First-principles data

| crystal | case | method | remark | result |
|---|---|---|---|---|
| adsorbate-free cubic-phase TaN(100) with structural distortion | surface Ta atom (bonded to 5 N, and to O of the adsorbate; 0.6 Å below the adsorbate-free surface's top heavy atom; one of 2 alike) beside intact adsorbed CF3COOH, areal coverage of 0.65 per square nanometer | r2SCAN ΔSCF on r2SCAN+rVV10 geometries | its lab check passed, but had no case like this; the thin slab distorts; the surface is metastable, as it has a lower form; the slab is probably too thin, so it may be 0.4 eV off | Ta 4f7/2 core-level shift with respect to the substrate line 0.11 eV; initial-state contribution to the substrate-referenced tantalum 4f7/2 binding-energy shift 0.03 eV; Ta 4f7/2 final-state shift vs. the substrate line 0.08 eV |
| clean monoclinic HfO$_{2}$(001) surface | Ta atom (bonded to 5 Cl, and to O of the surface) of intact adsorbed TaCl5, areal coverage of 0.95 per square nanometer | PBEsol ΔSCF on r2SCAN+rVV10 geometries | not checked against measurements; the surface is metastable, as it has a lower form; at best metastable, as a reacted form is lower; less sure for a transition metal in a compound | ΔE$_{B}$(Ta 4f7/2) relative to Ta bound to 5 Cl in TaCl$_{5}$(g) -1.40 eV |